compound, space group, case, functional, remark, result, measured
Ge3Sn, "P3m1, #156", -, WC, -, density of electronic states g(E) within roughly 0.4 eV on either side of the Fermi level 0.114 states/eV per atom, -
rutile TiO2, P42/mnm, "(001) surface, 4.4 Å film", PBE+U, doubtful: it includes the strain energy of another functional's geometry, surface formation energy 2.00 J/m^2, "TiO2 (rutile, P42/mnm): mean surface energy 2.2 J/m² (anhydrous surface)"
CrMoCN, Pmm2, "neutral Mo-on-Cr antisite, 32-atom cell, from the pure elements", DFT (PBE), -, defect formation energy -0.05 eV, -
In3Al2P3As2(11-20), "R3m, #160", slab thickness = 8.3 Å, MACE-MPA-0 (machine-learned potential), -, surface formation energy 0.52 J/m^2, -
Pb2TeS, "R-3m, #166", "point defect B_{S}, site fraction 1/7", DFT (PBEsol), -, substitution energy E_sub 4.93 eV, -
AlOF, "Pmmn, #59", "sheet, 1-layer", r²SCAN+D4, -, EA 1.70 eV, -
InGaSeTe, -, "point defect Pb_{Ga} in a sheet, site fraction 1/9", DFT (PBEsol), doubtful, M_tot per cell 0.500 μB; highest spin moment of any atom 0.050 μB, -
MgCd3O4, "Cm, #8", -, DFT (PBE), -, minimum nearest-neighbour distance 2.003 Å, -
face-centered cubic Pd, -, "point defect Pt_{Pd}, site fraction 1/27", SevenNet-0 (machine-learned potential), -, substitution energy E_sub -0.07 eV, -
ZrSnSe4(110), "Imma, #74", slab thickness = 8.2 Å, RPBE, doubtful: it includes the strain energy of another functional's geometry, surface formation energy 0.19 J/m^2, -
InGa3AlPAs4, "Cm, #8", -, vdW-DF, -, orientationally averaged effective hole mass (harmonic average) 0.321 mₑ, -
TaSn3Se8, "P2/m, #10", "sheet, 1-layer", r²SCAN+rVV10, -, WF 5.37 eV, -
In2TeSe, "Cm, #8", -, PBE+D3(BJ), -, calculated min. direct gap 0.195 eV, -
GeS2, "P42/nmc, #137", "sheet, 1-layer", PBE+D3(BJ), -, EA 4.18 eV, -
VNbO4(100), "Imm2, #44", slab thickness = 7.9 Å, DFT (PBEsol), -, density of electronic states g(E) within roughly 0.2 eV on either side of the Fermi level 0.286 states/eV per atom; spin polarization near the Fermi level 95.78 %; highest spin moment of any atom 1.273 μB, -
InGaNAs, P3m1, -, r²SCAN+rVV10, -, density of electronic states g(E) within roughly 0.4 eV on either side of the Fermi level 0.255 states/eV per atom, -